We ran r2SCAN shifted to the HSE06 gap on CsRbCl2F8 in I-4 and found that its n∞ is 1.65, its electronic part of the relative permittivity (εel) is 2.72, its 589 nm refractive index is 1.68, its double refraction at long wavelengths is 0.373, its 589 nm birefringence is 0.405 and its Vd is 33.
When GeIr2Se5 in P2/m is calculated with r2SCAN+rVV10 shifted to the HSE06 gap, the n∞ is 3.46, the electronic part of the relative permittivity (εel) is 12.0, the 589 nm refractive index is 4.17, the double refraction at long wavelengths is 0.151, the 589 nm birefringence is 0.274 and the direct absorption onset at α = 1 μm⁻¹ is 1.55 eV.
We ran r2SCAN+U shifted to the HSE06 gap on TlCu3Co4O12 in Im-3 and found that its n∞ is 2.89, its electronic part of the relative permittivity (εel) is 8.35, its 589 nm refractive index is 3.35, its direct absorption onset at α = 1 μm⁻¹ is 1.99 eV, its theoretical absorption threshold measured from the band-gap energy is 0.04 eV and its direct absorption onset at α = 10 μm⁻¹ is 2.63 eV.
We ran r2SCAN shifted to the HSE06 gap on Mg3(BO3)(OH)2F in Pm and found that its n∞ is 1.55, its electronic part of the relative permittivity (εel) is 2.41, its 589 nm refractive index is 1.56, its double refraction at long wavelengths is 0.040, its 589 nm birefringence is 0.041 and its Vd is 79.
We ran r2SCAN shifted to the HSE06 gap + SOC on BaBi2SnS6 in R3 and found that its n∞ is 3.17, its electronic part of the relative permittivity (εel) is 10.0, its 589 nm refractive index is 3.74, its double refraction at long wavelengths is 0.019, its 589 nm birefringence is 0.259 and its direct absorption onset at α = 1 μm⁻¹ is 1.39 eV.
When C2H2BClF3N in P-1 is calculated with r2SCAN+rVV10 shifted to the HSE06 gap, the n∞ is 1.56, the electronic part of the relative permittivity (εel) is 2.42, the 589 nm refractive index is 1.57, the double refraction at long wavelengths is 0.130, the 589 nm birefringence is 0.138 and the Vd is 59.
We ran r2SCAN+rVV10 shifted to the HSE06 gap on TlRuH2Cl8 in P-1 and found that its n∞ is 2.10, its electronic part of the relative permittivity (εel) is 4.40, its 589 nm refractive index is 2.29, its double refraction at long wavelengths is 0.499, its 589 nm birefringence is 0.761 and its direct absorption onset at α = 1 μm⁻¹ is 2.42 eV.
When Cs2BaIn2Br6 in C2/m is calculated with r2SCAN+rVV10 shifted to the HSE06 gap, the n∞ is 1.88, the electronic part of the relative permittivity (εel) is 3.53, the 589 nm refractive index is 1.98, the double refraction at long wavelengths is 0.177, the 589 nm birefringence is 0.281 and the Vd is 10.
We ran r2SCAN+U shifted to the HSE06 gap on Fe8O9 in P-1 and found that its n∞ is 2.27, its electronic part of the relative permittivity (εel) is 5.14, its 589 nm refractive index is 2.59, its double refraction at long wavelengths is 0.102, its 589 nm birefringence is 0.583 and its direct absorption onset at α = 1 μm⁻¹ is 1.93 eV.
We ran r2SCAN+rVV10 shifted to the HSE06 gap on C12H18N2O2 in C2/c and found that its n∞ is 1.71, its electronic part of the relative permittivity (εel) is 2.93, its 589 nm refractive index is 1.74, its double refraction at long wavelengths is 0.221, its 589 nm birefringence is 0.250 and its Vd is 28.
We ran r2SCAN+U shifted to the HSE06 gap on CaCrO(PO4) in C2/c and found that its n∞ is 1.82, its electronic part of the relative permittivity (εel) is 3.32, its 589 nm refractive index is 1.85, its double refraction at long wavelengths is 0.160, its 589 nm birefringence is 0.178 and its Vd is 40.
We ran r2SCAN shifted to the HSE06 gap on Na3MnV3S8 in R-3m and found that its n∞ is 3.24, its electronic part of the relative permittivity (εel) is 10.5, its 589 nm refractive index is 2.20, its double refraction at long wavelengths is 0.858, its 589 nm birefringence is 0.221 and its direct absorption onset at α = 1 μm⁻¹ is 0.90 eV.
When NH4ZnBr3 in P1 is calculated with r2SCAN+rVV10 shifted to the HSE06 gap, the n∞ is 1.72, the electronic part of the relative permittivity (εel) is 2.96, the 589 nm refractive index is 1.75, the double refraction at long wavelengths is 0.019, the 589 nm birefringence is 0.020 and the Vd is 32.
When BaAlH4I in C2/m is calculated with r2SCAN shifted to the HSE06 gap, the n∞ is 1.88, the electronic part of the relative permittivity (εel) is 3.52, the 589 nm refractive index is 1.93, the double refraction at long wavelengths is 0.023, the 589 nm birefringence is 0.027 and the Vd is 23.
We ran r2SCAN shifted to the HSE06 gap on CdHfO3 in Pnma and found that its n∞ is 2.08, its electronic part of the relative permittivity (εel) is 4.34, its 589 nm refractive index is 2.13, its double refraction at long wavelengths is 0.022, its 589 nm birefringence is 0.024 and its Vd is 33.
When Ba2GeO2S2 in P21/m is calculated with r2SCAN shifted to the HSE06 gap, the n∞ is 2.02, the electronic part of the relative permittivity (εel) is 4.10, the 589 nm refractive index is 2.08, the double refraction at long wavelengths is 0.133, the 589 nm birefringence is 0.153 and the Vd is 27.